Simulation summary

According to LDA, tetragonal GdRh2Si2 in I4/mmm, no. 139 has a Gd spin moment of 6.98 μ_B. At the optB88-vdW level, C-type Gd2O3 shows a Gd spin moment of 6.80 μ_B. At the rev-vdW-DF2 level, monoclinic Ca4GdO(BO3)3 in Cm, no. 8 shows a Gd spin moment of 6.78 μ_B. According to PBE, GdPt2 in Fd-3m has a Gd spin moment of 6.93 μ_B. At the HSE06+D3 level, orthorhombic GdPt in Pnma, no. 62 shows a Gd spin moment of 7.05 μ_B. At the rev-vdW-DF2 level, tetragonal LiGdF4 in I41/a, no. 88 shows a Gd spin moment of 6.83 μ_B. According to r2SCAN0, orthorhombic CsGdZnTe3 in Cmcm, no. 63 has a Gd spin moment of 7.07 μ_B. At the HSEsol level, hexagonal GdAgGe in P-62m, no. 189 shows a Gd spin moment of 7.10 μ_B. According to PBE, B2 GdRh has a Gd spin moment of 6.96 μ_B and a Rh spin moment of 0.09 μ_B. At the vdW-DF-cx level, orthorhombic GdSi in Pnma, no. 62 shows a Gd spin moment of 7.03 μ_B. According to RPBE, cubic GdIr2 in Fd-3m, no. 227 has a Gd spin moment of 6.99 μ_B. At the optB86b-vdW level, tetragonal GdVO4 in I41/amd, no. 141 shows a Gd spin moment of 6.82 μ_B.